Fe<sub>3</sub>Te<sub>3</sub>O<sub>9</sub>(TeO<sub>3</sub>) (P2<sub>1</sub>/c) | r²SCAN+U | electron effective mass perpendicular to the bc plane: 17 m₀ | electron effective mass along c: 39 m₀
Ni6IrZn (P4/mmm) | r2SCAN meta-GGA | stiffness matrix element C<sub>11</sub>: 298 GPa | stiffness matrix element C<sub>12</sub>: 166 GPa | stiffness matrix element C<sub>13</sub>: 175 GPa | stiffness matrix element C<sub>33</sub>: 288 GPa | stiffness matrix element C<sub>44</sub>: 141 GPa | stiffness matrix element C<sub>66</sub>: 136 GPa
Ir<sub>2</sub>InSi<sub>2</sub> (I4/mmm) | r2SCAN meta-GGA | average volume per atom: 16.0 Å^3/atom
BaMgTl (P4/nmm) | r2SCAN meta-GGA | Mg–Tl nearest-neighbor distance: 3.03 angstrom | Ba–Tl nearest-neighbor distance: 3.67 angstrom